Computed values

| Crystal | Symmetry | Case | Theory | Average DOS within approximately ±0.4 eV of the Fermi level [states/eV per atom] |
|---|---|---|---|---|
| Pt3S2Se2Te2 | No. 156 | neutral Pt-on-Te antisite defect (Pt_Te) (site 2 of 2), 36 atoms per supercell | SCAN | 0.231 |
| Nb14WRh | No. 65 | neutral He in an interstitial position (He_i), 32 atoms per supercell | r2SCAN | 0.926 |